Calculated properties

crystal, case, method, remark, result
"slab model of the monoclinic ZrO₂ (010) surface (P21/c, free-standing, 7 cation layers)", bare, r2SCAN+rVV10, not checked against measurements, "effective CN in cation plane 1, numbered from the surface inward and averaged over both faces 5.2; effective CN in cation plane 2, numbered from the surface inward and averaged over both faces 6.5; effective CN in cation plane 3, numbered from the surface inward and averaged over both faces 6.6; effective CN in cation plane 4, numbered from the surface inward and averaged over both faces 6.8"
a free-standing (011) film of 8 cation layers cut from polar orthorhombic (Pca21) Hf0.5Zr0.5O2, "polar axis c, Hf and Zr in alternate planes, with 1 × (OH⁻ added on the positive face and H⁺ added on the negative face) per 37 Å² cell", r2SCAN+rVV10, not checked against measurements, "effective CN in cation plane 1, counted from the surface toward which the polarization points 5.6; effective CN in cation plane 2, counted from the surface toward which the polarization points 6.5; effective CN in cation plane 3, counted from the surface toward which the polarization points 6.8; effective CN in cation plane 4, counted from the surface toward which the polarization points 6.7; effective CN in cation plane 5, counted from the surface toward which the polarization points 6.7; effective CN in cation plane 6, counted from the surface toward which the polarization points 6.7"
unsupported 5-cation-layer (111) slab cleaved from ferroelectric o-HfO₂ (Pca21), "polar axis c, with 1 × (O²⁻ added on the positive face and O²⁻ taken off on the negative face) per 45 Å² cell", r2SCAN+rVV10, not checked against measurements, "effective CN in cation plane 1, counted from the surface toward which the polarization points 5.5; effective CN in cation plane 2, counted from the surface toward which the polarization points 6.6; effective CN in cation plane 3, counted from the surface toward which the polarization points 7.0; effective CN in cation plane 4, counted from the surface toward which the polarization points 6.6; effective CN in cation plane 5, counted from the surface toward which the polarization points 5.4"